[r2SCAN] Mn2MoO5 [I4_1/amd, #141]: formation energy = -2.0 eV/atom
[r2SCAN] AuGeNbO5 [Pbca]: formation energy = -1.9 eV/atom